Computed values

Formula; Symmetry; System; Theory; Remark; Result
theta-alumina; -; N–H defect pair (N(O)–H(i)), net charge +1, electron spin 1/2, host O site with 3 bonds to Al averaging 1.79 Å, symmetry close to C1; r²SCAN on HSE06 geometries; this charge is never the stable one; "sum of Al atomic spin populations 0.00 electrons; sum of H atomic spin populations 0.00 electrons; sum of N atomic spin populations 0.84 electrons; sum of O atomic spin populations 0.16 electrons"
wurtzite AlN; P63mc; W on Al's site, charge +2, spin 1/2, about Cs symmetry; DFT-HSE06; -; "sum of Al atomic spin populations 0.08 electrons; sum of N atomic spin populations 0.21 electrons; sum of W atomic spin populations 0.71 electrons"